First-principles data

## amorphous InGaZnO4 of low density (5.53 g/cm³), H atom (of a hydroxyl; nearest O at 0.995 and 1.77 Å; its O has Zn at 1.94 Å (which has 4 O), Zn at 2.12 Å (4 O), In at 2.32 Å (5 O)) at interstitial H (charge -1; as a hydroxyl; nearest metals Zn at 2.3 Å, Zn at 2.4 Å, Ga at 3.0 Å, In at 3.0 Å and Zn at 3.0 Å)
LAK on r²SCAN geometries results
remark: such values missed their lab check, which had only other elements; a learned potential made the glass; metals trap two of the electrons, and in HSE06 such forms are almost never as stable as charge +1; includes a lasting rearrangement of the glass
quadrupole coupling C_Q of ²H: 0.210 MHz
field-gradient asymmetry η: 0.08